low-density non-crystalline InGaZnO4 (mass density 4.75 g/cm³), Zn atom (bonded to 4 O at 1.89 to 2.09 Å), pristine structure from quench run 8 | DFT-r2SCAN (remark: such values missed their lab check; a learned potential made the glass) | quadrupole coupling C_Q of ⁶⁷Zn 25.5 MHz | field-gradient asymmetry η 0.39
amorphous InZnO_x (In/Zn = 1/3), Zn atom (bonded to 5 O; 3.17 Å from the defect) at an O vacancy holding one H (charge +1; as H on metal; the missing O was bonded to 2 In and 2 Zn; nearest metals In at 2.1 Å, Zn at 2.2 Å, In at 2.5 Å, Zn at 2.7 Å and Zn at 2.7 Å) | LAK on r2SCAN geometries (remark: such values missed their lab check; a learned potential made the glass) | quadrupole coupling C_Q of ⁶⁷Zn 22.2 MHz
amorphous GaZnO_x (Ga/Zn = 1/5), Zn atom (bonded to 4 O at 1.91 to 2.02 Å) (the highest in coupling of 3 such), pristine structure from quench run 1 | DFT-r2SCAN (remark: such values missed their lab check; a learned potential made the glass) | quadrupole coupling C_Q of ⁶⁷Zn 23.9 MHz | field-gradient asymmetry η 0.13
a-In–Ga–Zn–O with cation ratio In:Ga:Zn = 1:1:2, Zn atom (bonded to 4 O at 1.95 to 2.04 Å), pristine structure from quench run 4 | HSE06 on r2SCAN geometries (remark: such values missed their lab check; a learned potential made the glass) | quadrupole coupling C_Q of ⁶⁷Zn 17.8 MHz
amorphous In-Ga-Zn oxide (In:Ga:Zn = 2:1:1), Zn atom (bonded to 4 O; 2.63 Å from the defect) at interstitial H (charge -1; as a hydroxyl; nearest metals Ga at 2.3 Å, Ga at 2.4 Å, Zn at 2.6 Å, Zn at 2.6 Å and Zn at 2.6 Å) | DFT-r2SCAN (remark: such values missed their lab check; a learned potential made the glass; it may ionize in a larger cell; metals trap two of the electrons, and in HSE06 such forms are almost never as stable as charge +1) | quadrupole coupling C_Q of ⁶⁷Zn -20.9 MHz | field-gradient asymmetry η 0.78
a-In–Ga–Zn–O with cation ratio In:Ga:Zn = 2:2:1, Zn atom (bonded to 4 O at 1.82 to 2.24 Å), pristine structure from quench run 8 | DFT-r2SCAN (remark: such values missed their lab check; a learned potential made the glass) | quadrupole coupling C_Q of ⁶⁷Zn -44.9 MHz | field-gradient asymmetry η 0.38
a-In–Ga–Zn–O with cation ratio In:Ga:Zn = 5:1:6, Zn atom (bonded to 5 O; 3.71 Å from the defect) at an O vacancy holding two H (charge 0; as two H on metals; the missing O was bonded to 1 In, 1 Ga and 1 Zn; nearest metals Zn at 1.9 Å, Ga at 1.9 Å, In at 2.3 Å, Zn at 3.4 Å and Zn at 3.5 Å) | HSE06 on r2SCAN geometries (remark: such values missed their lab check; a learned potential made the glass) | quadrupole coupling C_Q of ⁶⁷Zn -15.3 MHz
a-In–Ga–Zn–O with cation ratio In:Ga:Zn = 1:1:4, Zn atom (bonded to 4 O; 2.46 Å from the defect) at interstitial H (charge -1; as H on metal; nearest metals Ga at 1.5 Å, Ga at 2.3 Å, Zn at 2.5 Å, Zn at 3.0 Å and Ga at 3.1 Å) | DFT-r2SCAN (remark: such values missed their lab check; a learned potential made the glass; usually not the lowest form at this charge) | quadrupole coupling C_Q of ⁶⁷Zn -22.6 MHz | field-gradient asymmetry η 0.78
amorphous InZnO_x (In/Zn = 1/5), Zn atom (bonded to 4 O; 2.52 Å from the defect) at interstitial H (charge +1; as a hydroxyl; nearest metals Zn at 2.4 Å, Zn at 2.4 Å, Zn at 2.4 Å, Zn at 2.5 Å and Zn at 2.5 Å) | LAK on r2SCAN geometries (remark: such values missed their lab check; a learned potential made the glass) | quadrupole coupling C_Q of ⁶⁷Zn -22.3 MHz
amorphous In-Ga-Zn oxide (In:Ga:Zn = 1:3:6), Zn atom (bonded to 3 O; to 4 O without the defect; 2.29 Å from the defect) at an O vacancy holding one H (charge -1; as H on metal; the missing O was bonded to 1 In, 1 Ga and 2 Zn; nearest metals Ga at 1.9 Å, Zn at 2.0 Å, Zn at 2.3 Å, In at 2.9 Å and Zn at 3.5 Å) | HSE06 on r2SCAN geometries (remark: such values missed their lab check; a learned potential made the glass; it may ionize in a larger cell; metals trap two of the electrons, and in HSE06 such forms are almost never as stable as charge +1) | quadrupole coupling C_Q of ⁶⁷Zn 49.7 MHz
a-In–Ga–Zn–O with cation ratio In:Ga:Zn = 3:1:2, Zn atom (bonded to 4 O; 3.53 Å from the defect) at an O vacancy (charge 0; the missing O was bonded to 2 In and 1 Ga; nearest metals Ga at 1.5 Å, In at 1.8 Å, In at 2.5 Å, Ga at 3.4 Å and Zn at 3.5 Å) | DFT-r2SCAN (remark: such values missed their lab check; a learned potential made the glass) | quadrupole coupling C_Q of ⁶⁷Zn 12.0 MHz | field-gradient asymmetry η 0.83
a-In–Ga–Zn–O with cation ratio In:Ga:Zn = 5:1:3, Zn atom (bonded to 4 O; 2.57 Å from the defect) at interstitial H (charge -1; as a hydroxyl; nearest metals Zn at 2.5 Å, Zn at 2.6 Å, Zn at 2.6 Å, In at 2.9 Å and In at 2.9 Å) | LAK on r2SCAN geometries (remark: such values missed their lab check; a learned potential made the glass; metals trap two of the electrons, and in HSE06 such forms are almost never as stable as charge +1; includes a lasting rearrangement of the glass) | quadrupole coupling C_Q of ⁶⁷Zn -19.0 MHz
amorphous Ga-Zn oxide (Ga:Zn = 1:2), Zn atom (bonded to 4 O; 3.47 Å from the defect) at interstitial H (charge +1; as a hydroxyl; nearest metals Zn at 2.5 Å, Zn at 2.5 Å, Zn at 2.7 Å, Zn at 2.9 Å and Zn at 3.2 Å) | HSE06 on r2SCAN geometries (remark: such values missed their lab check; a learned potential made the glass; includes a lasting rearrangement of the glass; the sign means little, as η is near 1) | quadrupole coupling C_Q of ⁶⁷Zn -15.7 MHz
amorphous In-Zn oxide (In:Zn = 1:1), Zn atom (bonded to 4 O at 1.87 to 2.19 Å), defect-free, quenched sample 1 | DFT-r2SCAN (remark: such values missed their lab check; a learned potential made the glass) | quadrupole coupling C_Q of ⁶⁷Zn -33.8 MHz | field-gradient asymmetry η 0.45
amorphous GaZnO_x (Ga/Zn = 2/1), Zn atom (neighbours O at 1.87, 1.91, 2.08 and 2.10 Å; nearest metal Ga at 2.68 Å; 2.24 Å from the defect) at interstitial H (charge +1; as a hydroxyl; nearest metals Zn at 2.2 Å, Zn at 2.4 Å, Zn at 2.5 Å, Ga at 2.7 Å and Zn at 2.9 Å) | HSE06 on r2SCAN geometries (remark: such values missed their lab check; a learned potential made the glass) | quadrupole coupling C_Q of ⁶⁷Zn -37.3 MHz | field-gradient asymmetry η 0.55
amorphous In-Ga-Zn oxide (In:Ga:Zn = 3:2:1), Zn atom (bonded to 5 O; 3.61 Å from the defect) at an O vacancy holding one H (charge -1; as H on metal; the missing O was bonded to 3 In and 1 Ga; nearest metals Ga at 2.0 Å, In at 2.3 Å, In at 2.3 Å, In at 2.8 Å and Zn at 3.5 Å) | LAK on r2SCAN geometries (remark: such values missed their lab check; a learned potential made the glass; it may ionize in a larger cell; metals trap two of the electrons, and in HSE06 such forms are almost never as stable as charge +1; includes a lasting rearrangement of the glass) | quadrupole coupling C_Q of ⁶⁷Zn 29.7 MHz